Calculated properties

BaSrBi2O2Se3 [Cm] by HSE06 hybrid DFT -> Sr–neighbour distance averaged over the 3 closest atoms 2.477 angstrom, Ba–neighbour distance averaged over the 3 closest atoms 2.613 angstrom
BrCaNSr [P2/m] by DFT (PBEsol) -> Sr–neighbour distance averaged over the 3 closest atoms 2.569 angstrom, Ca–neighbour distance averaged over the 3 closest atoms 2.488 angstrom